Compound, System, Method, Remark, Result
"2H-MoTe2:Re (P63/mmc, 12.5% Mo-site substitution, [Re] = 1.6×10²¹ cm⁻³)", "bulk layered crystal, periodic array of neutral dopants, at the undoped r2SCAN+rVV10 lattice, site symmetry mm2, no spin-orbit coupling", HSE06 on r2SCAN+rVV10 geometries, "not checked against measurements; another form is close in energy, and other methods may prefer it", energy separation of filled and empty bands in the doped crystal at the calculated k-points 0.568 eV
aqueous In-O scission with Cl⁻ as the etching species (In(OH)2(H2O)-OIn(OH)2(H2O) cluster for In2O3), "3 further explicit waters, etchant at 1 mol/L, a path on which the metal first binds the new group", ωB97M-V/C-PCM//B3LYP-D4, "this method missed its lab check; the change with temperature is unreliable; the metal has fewer neighbors than in many solids, so may react far more easily than its film; the metal may hold too few waters; ωB97M-V's barriers on metals are below measured ones; forms with a further bridge, which can be much lower, were left out", log10(k_Eyring/s⁻¹) per bond at 80 °C with 1 mol/L etchant 6.5
H3PO4 attack on a TiF3-OTi(OH)3 cluster representing TiO2 with Ti–O bond rupture in aqueous medium, "3 further explicit waters, etchant at 1 mol/L, a path on which the metal first binds the new group", LC-ωPBE-D3(BJ)/SMD//B3LYP-D4, "this method missed its lab check; the change with temperature is unreliable; the metal has fewer neighbors than in many solids, so may react far more easily than its film; the metal may hold too few waters; ωB97M-V's barriers on metals are below measured ones; forms with a further bridge, which can be much lower, were left out", log10(k_Eyring/s⁻¹) per bond at 80 °C with 1 mol/L etchant 5.5; log10(k_Eyring/s⁻¹) per bond at 160 °C with 1 mol/L etchant 6.7
oxygen vacancy near the a-ZrO2/a-SiO2 interface, 1.2 Å into the amorphous ZrO2 from interface 1, HISS, one site in one model; shallow levels aren't counted; the defect moves or rebonds away from this site; a lower structure may be missing, "energetically favored charge state with the Fermi level at the top of the valence band of amorphous ZrO2 2 e; q(EF = E_CBM), a-ZrO2 0.00 e"